First-principles data

crystal; symmetry; theory; theoretical band gap [eV]
CaTh(BO₃)₂; R3̄; HSE06; 6.81
BaNiN; P4₂/mmc; HSE06; 0.00